Computed values

Compound & System & Method & Frequency ν of the softer of the two B vibrations perpendicular to the diffusion path, host held fixed [cm^-1] & Higher of the two B vibrational frequencies perpendicular to the path (host atoms fixed) [cm^-1] \\
\hline
saddle-point configuration for an inward B hop at the (Al,Co)-terminated CoAl(110) surface & B coverage 1.5 × 10¹⁴ cm⁻², lowest-energy adsorption site ↔ lowest-energy subsurface site no deeper than 2.15 Å & rev-vdW-DF2 & 636 & 776 \\